Crystal, Space group, Functional, Volume [Å³/atom]
PbRhF6, "R-3, no. 148", DFT (PBEsol), 15
Sr4Hf3O10, "I4/mmm, no. 139", DFT (r2SCAN), 14
RuCu6Pd2, "Immm, no. 71", DFT (PBEsol), 12
RhSnTe, "P2_1/c, no. 14", PET-OMat-S (machine-learned potential), 23